First-principles data

Sr3Mg3In8 [Immm, no. 71] | r²SCAN | bandwidth of hyperbolic dispersion: 0.00 eV | mean ε2 over 800–2500 nm (interband only, no Drude term): 35
C12H16AuS8 [P1] | r²SCAN+rVV10 | nearest-neighbour bond length d(C–H): 1.09 angstrom | NN C–C separation: 1.37 angstrom | nearest-neighbour bond length d(C–S): 1.74 angstrom | nearest-neighbour bond length d(Au–S): 2.31 angstrom
K2CeI6 [R-3, no. 148] | HSE06 | calculated electronic band gap: 1.96 eV
Ni5GaB2 [Immm, no. 71] | r²SCAN | ρλ product along the least favorable axis: 18.4 ×10⁻¹⁶ Ω m²
Co2VO3(PO4) [Cm, no. 8] | r²SCAN+U | electric field gradient Vzz at Co: 7.95 ×10²¹ V/m² | quadrupole asymmetry parameter for cobalt: 0.08 | Co quadrupolar coupling magnitude: 80.7 MHz | highest nuclear quadrupole resonance frequency of cobalt: 17.3 MHz | electric field gradient Vzz at V: 8.66 ×10²¹ V/m² | quadrupole asymmetry parameter for vanadium: 0.39
CaPdZn2Ge [Imm2, no. 44] | r²SCAN | Pd quadrupolar coupling magnitude: 30.9 MHz | highest nuclear quadrupole resonance frequency of palladium: 8.99 MHz | electric field gradient Vzz at Ge: 4.62 ×10²¹ V/m² | quadrupole asymmetry parameter for germanium: 0.00 | Ge quadrupolar coupling magnitude: 21.9 MHz | highest nuclear quadrupole resonance frequency of germanium: 3.65 MHz
C7H7BrOS [P212121, no. 19] | r²SCAN+rVV10 | number of 3p electrons per sulfur atom in filled states: 2.7 | occupied S 3p band center relative to the valence band maximum: -4.67 eV | number of 4p electrons per bromine atom in filled states: 5.0 | occupied Br 4p band center relative to the valence band maximum: -2.33 eV
MgTiPt2Bi2 [I-42d, no. 122] | HSE06 | calculated electronic band gap: 0.00 eV